{"compound": "TiPtSiGe", "space_group": "Pm", "system": "1 + 1 superlattice", "method": "PBEsol", "mean nearest-neighbour (NN) distance of germanium for a coordination number of 8 [Å]": 2.617, "mean nearest-neighbour (NN) distance of silicon for a coordination number of 8 [Å]": 2.610}